{"compound": "rhombohedral InAl3O6", "space_group": "R3, rhombohedral", "method": "DFT (LDA)", "calculated band-gap energy [eV]": 3.67}
{"compound": "tetragonal ScY2AlN4", "space_group": "P-42m, tetragonal", "method": "revTPSS", "ΔE_f [eV per atom]": -1.35}
{"compound": "trigonal WNbS2Se2", "space_group": "P3m1, trigonal", "method": "PBE+D3(BJ)", "ρ_calc [g/cm^3]": 7.165, "average nearest-neighbor distance [angstrom]": 2.478, "a-axis length [angstrom]": 3.288, "cell length c [angstrom]": 12.35, "avg. NN distance at the Nb site (6 neighbors) [angstrom]": 2.515}
{"compound": "Co2PtNi2", "space_group": "R3m", "system": "+2.4% biaxial strain in the (0001) plane, other dimensions held", "method": "DFT-PBEsol", "remark": "doubtful", "strain energy [meV atom⁻¹]": 23.06}